Calculated properties

With HSE06, we obtain for a neutral Sb vacancy in Al5P4Sb (I-4) (40-atom cell) an average outward movement of the atoms coordinating the defect site of -0.304 Å and a displacement d_max of the most displaced host atom of 0.359 Å.
With HSE06, we obtain for the (010) face of monoclinic Hf2PtGe2 (No. 12) (thickness t = 8.1 Å) (remark: doubtful: it includes the strain energy of another functional's geometry) a surface energy per unit area of 1.99 J m-2.
With r2SCAN, we obtain for Nb(Mg) in orthorhombic MgVO3 (No. 63) (1 out of 6) a total magnetic moment per cell of 9 Bohr magnetons and a largest single-site spin moment (m_max) of 1.916 Bohr magnetons.
Calculations on the (010) face of monoclinic BaPdO3 (No. 12) (thickness t = 5.6 Å) with PBEsol yield a surface energy per unit area of 0.68 J m-2.
With vdW-DF3-opt2, we obtain for Br(i)^{0} in monoclinic Ba4PtPdBr2 (No. 10) (32-atom cell, chemical potentials of the pure elements) (remark: doubtful: it includes the strain energy of another functional's geometry) a formation enthalpy of -2.34 eV.
Calculations on rhombohedral Ba3FeRuO8 (No. 160) with PBEsol yield an atomic volume of 15.6 Å^3/atom.
Calculations on Ru substituting for Cu in Cu2O (Pn-3m) (1 in 16) with PBEsol (remark: doubtful: the moment doesn't fit the electron count, so bands are partly filled on this k-mesh) yield a calculated energy separation between the highest filled and lowest empty states of 0.000 eV.
Calculations on the (100) face of monoclinic Ag2Al (No. 12) (thickness t = 9.9 Å) with r2SCAN yield a mean density of states in a window of roughly ±0.2 eV centred on EF of 0.359 states/eV per atom.
With HSE06, we obtain for the (100) surface of Hf6MoAl (I4/mmm) (4.5 Å film) a calculated bandgap energy of 0.00 eV.
Calculations on the (100) face of tetragonal In8Se (No. 139) (thickness t = 11.3 Å) with PBEsol (remark: doubtful) yield a mean density of states in a window of roughly ±0.2 eV centred on EF of 0.445 states/eV per atom.
Calculations on the (11-20) face of rhombohedral Fe2Co2Ni (No. 160) (thickness t = 3.7 Å) with PBEsol+DMFT yield a calculated bandgap energy of 0.00 eV.
Calculations on As(P) (3-fold site) in monoclinic BaP3 (No. 12) (1 out of 24) with r2SCAN yield an energy of substitution of 0.27 eV.